First-principles data

Zn$_{3}$CdMgS$_{5}$ (space group R3m) by HISS+SOC → calculated E$_{gap}$ 3.4 eV